chalcopyrite ZnSiP2 in I-42d, (101) surface, ending in half a plane of P over Zn, from the bulk band edges by HSE → ionization energy 5.42 eV
CaF2, neutral F vacancy, fluorite-type, charge 0, unpaired electrons: 1 by RPA+ on HSE06's orbitals (remark: not checked against measurements) → formation energy (against half a free F2 molecule) 7.19 eV
As3 Be2 Ge2 P1 in #5, As_P defect, in the growth that favours it most by r2SCAN with HSE06 band edges → formation energy with Fermi level in mid gap -0.02 eV
K3DyAs2S8 in C2/c, (010) surface, ending in half a plane of K over KS2 by r2SCAN+rVV10 → outer atoms move out from slab middle (K) -0.58 Å